Simulation summary

Crystal, Space group, Case, Functional, Remark, "295 K Hall concentration (unsigned, from the mean Hall coefficient) [×10²² cm⁻³]", μ_H/λ at 295 K (mean free path λ in nm) [cm² V⁻¹ s⁻¹]
Mo3S3Br, R-3, r2SCAN structure, r2SCAN+SOC + Boltzmann transport with a constant mean free path, the same calculation in r2SCAN missed its lab check, 3.47, 0.446
CdY2Ge2, No. 127, r2SCAN-relaxed structure, LAK + Boltzmann transport with a constant mean free path, the same calculation in r2SCAN missed its lab check, 1.24, 1.65
NP-SnPtLa, -, "relaxed using the r2SCAN functional, b the shortest axis and c the longest", HSE06 + Boltzmann transport with a constant mean free path, the same calculation in r2SCAN missed its lab check; the mean Hall coefficient's sign depends on the scattering that is assumed; so anisotropic that a polycrystal's value can lie far from the mean, 5.61, 0.524
Ru3La2Ge5, No. 72, "r²SCAN meta-GGA geometry, axes labelled b, a, c from longest to shortest", PBEsol + Boltzmann transport with a constant mean free path, the same calculation in r2SCAN missed its lab check; so anisotropic that a polycrystal's value can lie far from the mean, 0.334, 2.58
CdZr, No. 129, r2SCAN-relaxed structure, PBEsol + Boltzmann transport with a constant mean free path, the same calculation in r2SCAN missed its lab check, 2.49, 1.90
RhSc3C4, No. 71, "r2SCAN-relaxed structure, a < b < c", PBEsol + Boltzmann transport with a constant mean free path, the same calculation in r2SCAN missed its lab check; the lattice has imaginary phonons at 295 K in one or more functionals; so anisotropic that a polycrystal's value can lie far from the mean, 14.5, 0.255
Ni3Sn4, C2/m, "r2SCAN structure, axes b < c < a", r2SCAN + Boltzmann transport with a constant mean free path, this method missed its lab check; so anisotropic that a polycrystal's value can lie far from the mean, 1.83, 2.40
orthorhombic Mo2C, -, "at the r2SCAN equilibrium geometry, lattice constants ordered a < c < b", LAK + Boltzmann transport with a constant mean free path, the same calculation in r2SCAN missed its lab check, 6.39, 0.917
Ga2Nb3, No. 127, r2SCAN-relaxed structure, r2SCAN+SOC + Boltzmann transport with a constant mean free path, the same calculation in r2SCAN missed its lab check; so anisotropic that a polycrystal's value can lie far from the mean, 2.09, 1.64
Ir7Sc4Si6, No. 229, r2SCAN-relaxed structure, HSE06 + Boltzmann transport with a constant mean free path, the same calculation in r2SCAN missed its lab check; the mean Hall coefficient's sign depends on the scattering that is assumed, 6.92, 0.355
Sn2Li7, No. 65, "r²SCAN meta-GGA geometry, axes labelled b, a, c from longest to shortest", LAK + Boltzmann transport with a constant mean free path, the same calculation in r2SCAN missed its lab check; so anisotropic that a polycrystal's value can lie far from the mean, 1.55, 0.870
Hf5CuSb3, P63/mcm, r2SCAN structure, r2SCAN + Boltzmann transport with a constant mean free path, this method missed its lab check; so anisotropic that a polycrystal's value can lie far from the mean, 1.31, 2.14